Calculated properties

Compound; Theory; Remark; Result
HfSe3 on HfNCl; r2SCAN+rVV10; -; "binding energy 14.3 meV/Å²; spacing 3.46 Å; interface dipole 0.0416 eV"
Nb3Si2 (110)/MgCl2 (0001) interface; r2SCAN+rVV10; -; "shortest distance across 3.48 Å; interface dipole 0.625 eV"
P63/mmc Li3P(0001) on P63/mmc YSF(0001); r2SCAN+rVV10 with HSE06 band edges; -; "valence offset (film less substrate) 2.07 eV; conduction offset (film less substrate) -0.182 eV"
Ni (001)/TaN (11−20) (ε-TaN structure) interface; r2SCAN+rVV10; -; "work of separation 3.09 J/m²; work of adhesion (at most twice the metal's surface energy) 3.09 J/m²; contact angle 86.6 degrees; spacing 1.77 Å"
TaO2 (100)/CaP (10-10) interface; r2SCAN+rVV10; -; "shortest distance across 2.15 Å; interface dipole 2.32 eV"
Nd (0001)/BeTe (110) contact; r2SCAN+rVV10 with HSE06 band edges; "this method failed a lab check: a barrier's change between two metals on one substrate; 4f levels left out"; "electron barrier 1.01 eV; hole barrier 1.37 eV"
CH on WSi2N4; r2SCAN+rVV10 with HSE06 band edges; this method failed a lab check: barrier for holes; hole barrier from the lower sheet into the upper -0.333 eV
In0.5Al0.125Ga0.375As/InGaP (87.5% In), coherently strained to (001)-oriented InP; HSE06 + spin-orbit coupling; -; "electron barrier from the first layer into the second 0.191 eV; hole barrier from the first layer into the second 0.330 eV; calculated first layer's gap 0.825 eV; calculated second layer's gap 1.35 eV"